LDA gives ordered PtSnMo₀.₅W₀.₅S₆ (space group No. 5) (remark: doubtful: it includes the strain energy of another functional's geometry) a ΔH_mix relative to PtSnMoS₆ (P312) and PtSnWS₆ (P312) of -0.305 meV atom⁻¹.